First-principles data

Ba₂MgUO₆ [Fm-3m], (100)-oriented surface, top layer a half-occupied layer of Ba₂O₂, then MgUO₄ / r2SCAN meta-GGA / computed band gap at the surface: 2.11 eV
cubic KY₃F₁₀, fluorine vacancy (VF), site 48h at 0 0.17 0.17 / r2SCAN with HSE06 band edges (remark: further charges may be stable) / emission bandwidth at 300 K for hole capture by a center of charge 0: 0.79 eV
Ruddlesden-Popper Sr₃Fe₂O₇, (103)-oriented surface, top layer O, then a half-occupied layer of Sr and FeO / r2SCAN meta-GGA / μ_loc (topmost Fe atoms): 2.92 Bohr magnetons
Sr3LaP3 [P213], (210) surface, ending in 2 Sr over P / r2SCAN+rVV10 / offset of occupied surface levels above the VB edge: 0.27 eV / bulk CBM minus lowest unoccupied surface-state energy: 0.57 eV / isotropic part of the surface stress tensor (positive for tension): 0.2 N/m